Computed values

At the MACE-MPA-0 (machine-learned potential) level, C16 Zr2Ni in No. 140 (remark: without LO-TO splitting) shows a highest phonon wavenumber at q = 0 (without LO–TO splitting) of 174 cm-1.
According to DFT-PBEsol, YInTe2 in Amm2 (remark: without LO-TO splitting) has a highest phonon wavenumber at q = 0 (without LO–TO splitting) of 169 cm-1.
At the DFT-PBEsol level, lithium niobite (LiNbO2) (+0.8% biaxial strain in the (11-20) plane) (remark: without LO-TO splitting) shows a highest phonon wavenumber at q = 0 (without LO–TO splitting) of 698 cm-1.
At the DFT-PBEsol level, I2 Li1 O4 Sb3 in No. 38 (remark: without LO-TO splitting) shows a highest phonon wavenumber at q = 0 (without LO–TO splitting) of 505 cm-1.